Simulation summary

- cubic CdS(111)A grown on rhombohedral Sb2TeSe2(0001): r2SCAN+rVV10 ideal work of separation 0.262 J m-2, minimum interfacial distance 3.22 Å
- bcc Na(100) grown on fcc Pd(100): r2SCAN+rVV10 ideal work of separation 1.94 J m-2, minimum interfacial distance 2.70 Å, ΔΦ (Na relative to Pd) -2.52 eV
- amorphous Al0.5Si0.5O1.07N0.46 on GaN: r2SCAN with hybrid band edges (remark: a learned potential made the glass) hole barrier height 0.423 eV
- orthorhombic Hf3AlN(001) grown on orthorhombic Sr3P4(110): r2SCAN+rVV10 minimum interfacial distance 2.52 Å, potential step due to the interface dipole 1.95 eV
- Mo2C contact to InGaAs2(001): r2SCAN with HSE06 band edges (remark: this method failed a lab check: a barrier's change between two contacts on one III–V crystal; this method failed a lab check: a barrier's change between two nitrides or other such compounds on Si or Ge) Ec − EF at the interface -0.0300 eV, EF − Ev at the interface 0.549 eV
- SnO/GaS vdW heterojunction: r2SCAN+rVV10 interlayer binding energy 10.6 meV/Å², d_int 3.84 Å, interface dipole barrier 0.0304 eV
- Ta2Se/single-layer WSe2: r2SCAN+rVV10 with HSE06 band edges (remark: this method failed a lab check: a barrier's change between two contacts, against spectra) Ec − EF at the interface 0.425 eV, EF − Ev at the interface 1.32 eV
- TaSi2 contact to Si(001): DFT-r2SCAN areal energy density of the interface 1.56 J m-2